Simulation summary

ZrPtS4 [P2/m] was studied in GW (G0W0@PBE), where its calculated lowest direct band-gap energy E_dir equals 1.354 eV.
LaLuO6Sc2 [P-3m1] (+1% (0001) biaxial strain) was studied in LAK, where its calculated band gap E_g equals 3.6 eV.
As measured, CoSb2 (P21/c) has a formation enthalpy of -13 kcal/mol, or -0.188 eV/atom (single crystal, 298 K). Within DFT (LDA), CoSb2 [Pa-3] (remark: doubtful: it includes the strain energy of another functional's geometry) is found to have a formation enthalpy of 0.0 eV atom⁻¹.
Within revPBE+D3(BJ), Cs2LiAsBr6 [P4/mmm] is found to have a density of states within about 0.2 eV of the Fermi energy of 0.245 states/eV per atom.